Simulation summary

Task: estimate the RPBE on r2SCAN geometries result for Ni migration by the vacancy mechanism in MoN [Pnma] (on Mo's site, paired with a vacancy of Mo, axes b < c < a) (remark: not checked against measurements; the perfect host can distort, which makes this less sure; activation energies built on it missed their lab check).
Answer: diffusion barrier along [010] 2.25 eV, upper bound on the migration barrier for three-dimensional diffusion 2.73 eV and energy of the highest solute–vacancy exchange transition state above the lowest-energy solute–vacancy pair 0.79 eV

Q: What does r2SCAN+rVV10 give for one HF molecule in SiO2 (amorphous) (site of lowest insertion energy in one supercell, nearest atom of the unperturbed glass 2.63 Å from its center, tightest contact H–O 1.73 Å, thermal motion neglected) (remark: a learned potential made the glass)?
A: The net AIM charge on the molecule is -0.03 e, the bond length of the molecule is 0.948 angstrom, the displacement of the most displaced atom of the amorphous host is 0.11 angstrom and the E_strain (glass) is 0.05 eV.

Q: What does r2SCAN+rVV10 give for the reaction SiHCl2* → SiHCl* + Cl* (decomposition of an adsorbed fragment; the group's Cl moves to a surface Ge atom that is three or more bonds from its site, and its Si atom bonds to a surface Ge atom that is two bonds from its site) at the two atoms of one dimer (Ge-SiHCl2 and Ge-H) on Ge monolayer on Si(001)-(2×1), bare except at the reaction site (cell cross-section 2.36 nm² parallel to the surface) (remark: not checked against measurements; a state with two lone dangling bonds may have a lower, spin-polarized form)?
A: The Δ_rE is 0.26 eV.

Q: What does HSE06 give for Ca2Pt2Ge [C2/c] (r2SCAN structure, axes b < c < a)?
A: The Fermi velocity averaged over the Fermi surface is 6.17 ×10⁵ m/s.

Q: What does r2SCAN ΔSCF on r2SCAN+rVV10 geometries give for a C atom (bonded to 3 H and C) of intact adsorbed HexSH on pristine TiN(100) (coverage 0.86 × 10¹⁴ cm⁻²) (remark: its lab check passed, but had no case like this; the hole is probably overscreened in this small cell)?
A: The E_B(C 1s) (E_F = 0, calibrated to one experimental line) is 286.21 eV.

Q: What does r2SCAN+rVV10 give for the reaction Cl* + SiMe3* → SiMe3Cl (ligand's removal by a reducing agent's fragment; following SiMe3Cl → SiMe3* + Cl*; the grafted Si is bonded to three Mo of the surface) on bare Mo(110) (1.12 nm² cell)?
A: The transition-state interatomic distance of the C–Mo bond broken in the reaction, larger of two values is 4.66 angstrom and the lower bound on the TS imaginary frequency is 162 cm⁻¹.

Q: What does HSE06 on r2SCAN geometries give for an H atom (neighbours Ga at 1.54 Å (which has 3 O); nearest O at 2.78 and 2.96 Å) at interstitial H (charge -1; as H on metal; nearest metals Ga at 1.5 Å and In at 3.3 Å) in InGaZnO4 in a low-density amorphous state at 4.75 g/cm³ (remark: such values missed their lab check, which had only other elements; a learned potential made the glass; usually not the lowest form at this charge)?
A: The ²H QCC (C_Q) is 0.078 MHz and the η (EFG) is 0.03.

Task: estimate the r2SCAN result for C-for-Si substitution at the CSL interface of B20 CoSi(001) and TiN(111) (N-terminated) (ground-state solute site, one solute per 1.15 nm² of interface, lattice-matched at 6:15 surface cells with a 0° twist, TiN strained by 1.5% and -2.4%) (remark: an idealized interface, with no sites tried inside the TiN; may not be fully relaxed; the host has moments that may be an artifact; the interface was relaxed in a higher electronic state).
Answer: nearest N neighbour distance from the C solute 1.29 angstrom, Bader partial charge of the C impurity atom -0.26 e and V_Vor(C solute) 10.3 Å3

Q: What does r2SCAN+rVV10 give for wurtzite GaN with Gd on 16.7% of the cation sites ((0001) film at 0% biaxial strain, one quasi-random Ga40Gd8N48 cell) (remark: not checked against measurements)?
A: The static relative permittivity ε_r normal to c at constant strain is 10.85 and the static dielectric tensor component ε_33 at fixed strain is 12.64.

Q: What does r2SCAN-D4/SMD//B3LYP-D4 give for aqueous Si–Si hydrolysis of the silicon model cluster Si(SiH3)2F–SiH3 (neat H₂O, associative path, 3 added explicit H₂O) (remark: this method missed its lab check; in ωB97M-V/SMD it lies below a neighboring minimum, so is no barrier from that side)?
A: The free energy of activation from the separated reactants to the first transition state at 25 °C (Si–O bond formation with 2 hydrogen transfers) is 61.8 kJ/mol.

Q: What does optB88-vdW//r2SCAN+rVV10 give for an inhibitor layer of phenol (bound by phenol + OH* → C6H5O* + H2O) on a-Al2O3 with a surface OH coverage of 7.2 per nm² (cell footprint 1.11 nm²) (remark: r2SCAN+rVV10 missed its lab check on layers' densities and losses; one patch of a glass that a learned potential made; the slab has a lower form)?
A: The maximum coverage before sites run out or added molecules gain over 0.7 eV less than the first is 3.6 molecules per nm².

Task: estimate the HSE06 result for interstitial nitrogen in monoclinic hafnium(IV) oxide [P21/c, monoclinic] (remark: a lower state may be missing; a charge may not be stable; the host's gap may be too narrow; this method missed its lab check).
Answer: (+1/0) CTL above the VBM 2.51 eV, (+1/0) CTL below the CBM 3.18 eV, (0/-1) CTL above the VBM 2.57 eV and (0/-1) CTL below the CBM 3.11 eV

Q: What does PBE0-D3(BJ)//ωB97X-D3(BJ) give for the gas-phase dissociative electron attachment e⁻ + InH2Cl → InH2⁻ + Cl (remark: not checked against measurements)?
A: The thermochemical onset at 0 K is 2.83 eV.

Task: estimate the r2SCAN result for a neutral molybdenum monovacancy in dimolybdenum nitride [I41/amd, tetragonal] (remark: not checked against measurements; the host's order may not be its lowest; the perfect host can distort, which makes this less sure).
Answer: formation energy with μ_Mo = E_bulk(Mo) 0.36 eV

Task: estimate the scalar-relativistic CCSD(T) result for an isolated Co⁰–Kr⁰ atom pair (lowest-energy state found, with respect to the isolated atoms) (remark: not checked against measurements).
Answer: energy relative to the separated atoms at R = 0.35 Å 4382.9 eV, energy relative to the separated atoms at R = 0.4 Å 3001.7 eV, energy relative to the separated atoms at R = 0.45 Å 2141.1 eV, energy relative to the separated atoms at R = 0.5 Å 1572.5 eV, energy relative to the separated atoms at R = 0.6 Å 879.4 eV and energy relative to the separated atoms at R = 0.7 Å 515.6 eV

Q: What does RPBE//r2SCAN+rVV10 give for the reaction Sc* + NH3(g) → Sc(NH3)* at a top Sc atom (originally bonded to 5 F) on ScF3(100) at its fivefold site (simulation cell with a 1.62 nm² cross-section parallel to the surface) (remark: not checked against measurements)?
A: The reaction energy of the ligand's uptake is -1.20 eV.